With r2SCAN+rVV10, we obtain for C22H20Br2N4O6S2 (P-1) an electron effective mass m$_e$* at 15° from c of 4.3 m_e and an effective electron mass at 22° to the [1$\bar{1}$0] direction of 29 m_e.

Calculations on Cs3KMn2Br8 (P-3m1) with r2SCAN+U+rVV10 yield a m$_n$* parallel to the (001) plane of 0.50 m_e and an electron effective mass along [001] of 0.52 m_e.

With r2SCAN+rVV10, we obtain for ZnBeTe$_2$ (Pna2$_1$) an effective mass of electrons along the crystallographic b axis of 0.25 m_e, an electron effective mass along [001] of 0.68 m_e and an effective mass of electrons along the crystallographic a axis of 1.1 m_e.

With DFT (r2SCAN), we obtain for NaLiPd$_2$F$_6$ (R3) a m$_n$* parallel to the (001) plane of 6.5 m_e and an electron effective mass along [001] of 3.2 m_e.

With r2SCAN+U, we obtain for Li5NiCl8 (Cmmm) an effective mass of electrons along the crystallographic a axis of 2.5 m_e, an electron effective mass along [001] of 2.6 m_e and an effective mass of electrons along the crystallographic b axis of 18 m_e.

With r2SCAN+rVV10, we obtain for MnPdO$_6$ (P1) an electron effective mass m$_e$* at 11° from c of 4.4 m_e and an effective mass of electrons along the crystallographic a axis of 8.1 m_e.

Calculations on Ag$_2$PdAlF$_6$ (P$\bar{1}$) with DFT (r2SCAN) yield an effective electron mass at 13° to the a* axis of 0.66 m_e, a conduction-band effective mass 7° off the ac-plane normal of 0.81 m_e and an electron effective mass m$_e$* at 14° from c of 1.9 m_e.

With DFT (r2SCAN), we obtain for BaSr$_2$RhO$_6$ (P2$_1$/c) an effective mass of electrons along the crystallographic b axis of 3.9 m_e and an electron effective mass along [001] of 5.6 m_e.